Ca2PtZn in Pmn21 was studied in r²SCAN, where its net magnetic moment μ equals 0.0 Bohr magnetons per atom.
KEuGe2O6 in No. 123 was studied in r²SCAN (remark: the magnetic order is undecided), where its net magnetic moment μ equals 0.6 Bohr magnetons per atom.
Within r²SCAN+U, CrRuO4 in Cmmm is found to have a net magnetic moment μ of 0.0 Bohr magnetons per atom.
Within GGA-PBE, spinel MgSc2Se4 is found to have a net magnetic moment μ of 0.0 Bohr magnetons per atom.